Computed values

monoclinic zirconium dioxide [No. 14], Hf–vacancy complex (Hf_Zr–V_Zr) / HSE06 (remark: Hf_Zr–v_Zr can rearrange into a lower defect; shallow levels aren't counted) / most negative thermodynamically stable charge state -4 e